| Formula | Space group | Functional | Remark | Result |
|---|---|---|---|---|
| AtBr3 | #36 | HSE06+D3(BJ) | doubtful: it relaxed to a cell whose proportions differ from the given one's by over 8% | Voigt–Reuss–Hill shear modulus 4.15 GPa; E_VRH 10.98 GPa; Poisson's ratio (Voigt–Reuss–Hill average) 0.322 |
| ZnGaBi | #216 | r2SCAN | - | Voigt–Reuss–Hill shear modulus 22.13 GPa; E_VRH 58.06 GPa; C11 97.25 GPa; C12 28.53 GPa; C44 16.36 GPa; Poisson's ratio (Voigt–Reuss–Hill average) 0.312 |